We ran HSE06 on the lithium–nitrogen complex (Li_Mg–N_O) in rocksalt magnesium monoxide (charge +3, spin 1/2, about Cs symmetry, nucleus: Mg with 5 O at 1.95 to 2.14 Å and 1 N at 2.34 Å, 2.34 Å from the atom with the most spin, mean of 2 alike) (remark: the isotropic part lacks core polarization) and found that its isotropic HFCC of magnesium-25 is 1.70 MHz and its anisotropic ²⁵Mg hyperfine coupling constant b (A∥ = a + 2b) is 0.17 MHz.